DFT-PBEsol gives Ag2InGaSe4 in I-42m, tetragonal a volume of 25.7 Å³ per atom.